Simulation summary

r²SCAN gives a free-standing 3.93 nm thick (100) film of Cu [Fm-3m] (22 atomic layers) an optimized spacing between layers 1 and 2, counted from the top surface of 1.737 Å, an optimized spacing between layers 2 and 3, counted from the top surface of 1.805 Å and an optimized spacing between layers 3 and 4, counted from the top surface of 1.801 Å.